## MgS2 (space group Pa-3)
HSE06 results
computed VBM–CBM gap: 3.5 eV

## HfXe15N16H16O48F32 (space group Cm)
r2SCAN+D4 results
remark: the magnetic order is undecided
highest magnetic moment on any atom: 0.36 Bohr magnetons
net magnetization: 0.01 T

## chalcopyrite CuGaTe2 (space group #122), NSP calculation
r2SCAN+rVV10 results
ρ_calc: 6.00 g/cm3
cohesive energy per atom: 3.36 eV per atom
observed: CuGaTe2 (I-42d): cohesive energy 3.239 eV per atom (heat of atomization); CuGaTe2 (chalcopyrite, I-42d): density 5.99 g/cm³

## spinel ZnIn2O4 (space group Fd-3m)
an optimally tuned hybrid (PBE-based) results
tuned percentage of short-range HF exchange: 23.2 %
Wannier function spread (tuning orbital): 1.41 Å²

## Th1 Tl3 (space group #221)
r2SCAN results
E_f: -0.2 eV per atom

## Ca2 O3 Y1 (space group #71)
r2SCAN results
cell volume per atom: 14 Å³ per atom

## Cs1 Cu3 S2 (space group #164)
r2SCAN results
cell volume per atom: 27 Å³ per atom

## Dy1 O6 Sr2 Ta1 (space group #14)
r2SCAN results
cell volume per atom: 14 Å³ per atom

## Hg1 Na2 Te2 (space group #72)
G0W0 with spin-orbit coupling results
computed VBM–CBM gap: 1.4 eV

## Be1 In1 La3 S7 (space group #173), (10-10) face
r2SCAN results
surface formation energy: 0.7 J m⁻²

## Sb3 Te2 (space group #164), (10-12) face
r2SCAN results
remark: perhaps lowered by a distortion
surface formation energy: 0.3 J m⁻²

## Ba1 O1 Sb2 Sr3 (space group #107)
RPA on RPBE's orbitals, for r2SCAN+rVV10's lowest face results
surface energy in the random phase approximation: 0.47 J m⁻²

## Ba1 Ge2 Li1 (space group #62)
r2SCAN+rVV10 results
ρ_calc: 4.75 g/cm3
energy relative to competing phases: -29 meV per atom
cohesive energy per atom: 3.62 eV per atom
Fermi-level density of states: 0.22 per eV per atom

## As2 Rh3 Th1 (space group #12)
r2SCAN results
cell volume per atom: 17 Å³ per atom

## Ge1 Mg1 Rh1 (space group #129), (001) face
r2SCAN results
r2SCAN-calculated hydrogen adsorption energy ΔE_H: 0.03 eV
r²SCAN adsorption energy of CH3: 0.49 eV
atomic hydrogen adsorption energy minus CH3 adsorption energy from the r²SCAN meta-GGA: -0.46 eV

## 1T-RhTe2 (space group #164)
r2SCAN+D4 results
modulus of rigidity (G): 20 GPa
tensile modulus: 55 GPa

## BaLu2Se4 (space group Pnma)
r2SCAN results
optical dielectric constant calculated with r2SCAN: 6.31

## Sc4Te5Se (space group C2/m), (001) surface
r2SCAN+rVV10 results
work function: 5.4 eV

## Be1 Mg1 P4 Sn2 (space group #82), Co interstitial (Co_{i})
r2SCAN, against HSE06's band edges results
donor ionization energy ΔED from the conduction band edge: 0.68 eV
EA − EV: 1.65 eV
min(ET − EV, EC − ET) for the deepest defect level: 0.68 eV

## As1 S4 Sc5 (space group #71)
r2SCAN+rVV10 results
E_f: -2.0 eV per atom

## CsSnSe3 (space group P-1)
r2SCAN+rVV10 results
ρ_calc: 4.80 g/cm3
energy relative to competing phases: -15 meV per atom
cohesive energy per atom: 3.29 eV per atom
observed: density 4.762 g/cm³ (triclinic, single crystal, X-ray density)

## S27 Sb17 (space group #1)
r2SCAN+rVV10 results
remark: the magnetic order is undecided
highest magnetic moment on any atom: 0.15 Bohr magnetons
net magnetization: 0.01 T
magnitude of the spin polarisation of the Fermi-level density of states: 10 %

## HgCd3S4 (space group P-43m)
the study of doping limits (r2SCAN+rVV10, against HSE06's band edges) results
depth of the n-type pinning level below the bottom of the conduction band: -0.46 eV

## Sc2Zn3Ga3 (space group Pmmm), interstitial Si
r2SCAN results
remark: with one Zn atom pushed out of its site
change in cell volume induced by one extra silicon atom: 11.9 Å³

## Pt1 Si64 (space group #166)
r2SCAN results
modulus of rigidity (G): 67 GPa
tensile modulus: 163 GPa

## Ag1 Al2 Cu1 O4 (space group #187), (0001) face, sites: 1
the study of adsorption in the RPA (on RPBE's orbitals and r2SCAN+rVV10's structures) results
OH adsorption energy (RPA): 0.13 eV
OOH adsorption energy (RPA): 3.18 eV
E_ads(OH) − E_ads(OOH) (RPA): -3.05 eV

## Ag4 Se5 Te1 (space group #2)
r2SCAN+rVV10 results
cell volume per atom: 24 Å³ per atom

## LuAl3C3 (space group P63/mmc)
derived from HSE06, and from the study of doping limits (r2SCAN, against HSE06's band edges) results
width of the Fermi-level window between the doping limits: 1.94 eV

## Bi3 Cl1 O4 (space group #15)
HSE06 results
computed smallest valence-to-conduction band separation at the same k-point: 3.63 eV

## Cd1 F48 Mn23 (space group #1)
r2SCAN+U results
cell volume per atom: 13 Å³ per atom

## Ni1 Zn4 Zr1 (space group #51)
r2SCAN results
computed VBM–CBM gap: 0.0 eV

## O2 Sc5 (space group #166)
r2SCAN results
ρ_calc: 3.64 g/cm3
energy relative to competing phases: 32 meV per atom
cohesive energy per atom: 5.48 eV per atom
Fermi-level density of states: 0.52 per eV per atom